DFT results

[DFT (PBEsol)] Sn₆ScCa (P4/mmm): lattice constant a = 4.633 Å, lattice constant c = 9.180 Å
[hybrid DFT (HSE06)] Zn₃BeTe₄ (P4̄3m), point defect Cd_Zn, site fraction 1/12 (remark: doubtful: it includes the strain energy of another functional's geometry): substitution energy = 0.2 eV
[B3LYP] Al₄Ga₄As₇Sb (Cm), point defect In_Al (site 4 of 4), site fraction 1/8: theoretical widest gap near the Fermi level = 1.310 eV, theoretical gap between filled and empty levels = 1.310 eV
[SG4] YLaO₃(0001) surface (R3̄), 10.2 Å slab (remark: doubtful: it includes the strain energy of another functional's geometry): surface energy = 0.9 J/m2
[PBEsol+D3] RbLiH2Br4 (I222): hole mass (harmonic mean over directions) = 0.931 m_e, highest zone-centre vibration of the computed cell = 1188 cm⁻¹
[DFT (r2SCAN)] CaAg3Ga3 (P21/m): energy of formation = -0.2 eV/atom
[DFT (r2SCAN)] VTiO₄(110) surface (I4₁md), 11.4 Å slab: electron affinity = 5.6 eV
[PET-OMat-S (machine-learned potential)] AlPd₈Fe₂(100) surface (C2/m), 19.8 Å slab: surface energy = 1.7 J/m2